Simulation summary

## Au₂BaO₂ (space group I4₁/amd)
r2SCAN+rVV10 results
calculated band gap: 1.87 eV

## GdGe₃₀LiSe₈Te₂₄ (space group Cm)
HSE06 results
calculated band gap: 0.67 eV